Computed values

* SrNi2V2O8 (space group I4_1cd): r2SCAN+U, with HSE06's ε∞ maximum electromechanical coupling coefficient k_t² 3.1 %, highest longitudinal piezoelectric g constant 43.3 mV m/N, highest thin-film figure of merit for energy harvesting (e31,f²/ε) 0.0 GPa, largest squared coupling factor of the thickness-shear mode 1.0 %